Calculated properties

Formula, Space group, System, Functional, Remark, Magnetic moment [Bohr magnetons per atom]
ReSn3S6Se2, "Pm, monoclinic", -, DFT (LDA), -, 0.04
Na2VS2F, "C2/m, monoclinic", under 4 GPa pressure, DFT-PBEsol, -, 0.00
MnTiCl6, "R-3, rhombohedral", sheared by +2.25% between the [11-20] and [0001] axes, DFT-PBEsol, -, 0.62
BaFe3O4, "Cmmm, orthorhombic", -, DFT-PBEsol, doubtful, 1.01
FePt2Ga, I4/mmm, -, v2-sregTM, -, 0.83
Cu2CoI4, "Fmm2, orthorhombic", biaxially strained by +2.25% in the (001) plane, DFT-PBEsol, -, 0.00
Mn6CN2, "P-31m, trigonal", under 10 GPa pressure, DFT (LDA), doubtful: it relaxed to a cell whose proportions differ from the given one's by over 8%, 0.00
BaFeSbO6, "P312, trigonal", ↑↓↑↓ spin stacking of (10-10) planes, OFR2, -, 0.00
FePd7, "I4/mmm, tetragonal", -, DFT-PBEsol, -, 0.67
Co7Ni2Cu, "P3m1, trigonal", under 12 GPa pressure, DFT-r2SCAN, -, 1.36
MnCoPtAu6, "Cm, monoclinic", -, DFT-HSE06, "doubtful: the cells may be in different spin or electronic states, so their differences needn't come from the stated change", 0.80
BaOsSbO6, "P312, trigonal", -, AM05, -, 0.30